DFT results

Crystal	Symmetry	System	Method	Remark	Result
Mn6GeSi	P4/mmm	neutral Si-on-Mn antisite (next to 8 Mn and 4 Si), 32-atom cell	r2SCAN meta-GGA	doubtful: the cells may be in different spin or electronic states, so their differences needn't come from the stated change	mean outward shift of the defect site's first shell of neighbours -0.025 Å; largest shift of a host atom 0.097 Å
In4AlP4Sb	Imm2	(010) surface, 8.4 Å film	N12	-	electron affinity 3.65 eV
AsFe₂NSr	Cmcm	substitutional Ni on the As site, 1-in-6 replacement	PBEsol+DMFT	-	largest lasting moment of a d shell in the paramagnet 2.267 μB; largest instantaneous moment of a d shell 2.645 μB
strontium ruthenium iron oxide (SrRuFeO₆)	P312	substitutional Mn on the Fe site, 1-in-6 replacement	r2SCAN meta-GGA	doubtful: a reported test of magnetic order or of stability may not show what is said of it	net spin moment of the cell 35 μB
intermetallic ScZn₂	P6₃/mmc	(101̄0) facet, t_film = 4.5 Å	DFT (PBEsol)	-	density of states within about 0.2 eV of the Fermi level 1.127 states/eV per atom
strontium molybdenum aluminum oxide (Sr₄MoAlO₈)	Cmmm	neutral Mo self-interstitial, 28-atom cell, μi = μi(pure element)	HSE06 hybrid DFT	doubtful: it includes the strain energy of another functional's geometry	formation energy 6.87 eV
intermetallic FeCo₃Al₂	P4/mmm	neutral Co-site vacancy (14-fold site), 24-atom host supercell	r2SCAN+rVV10	doubtful	density of states within about 0.4 eV of the Fermi level 0.296 states/eV per atom; spin polarisation near the Fermi level 3.11 %; net spin moment of the cell 19.39 μB; largest spin moment on one atom 3.056 μB
intermetallic SrCa₈Pd₆	R3̄	-	HSEsol	-	density of states within about 0.4 eV of the Fermi level 0.383 states/eV per atom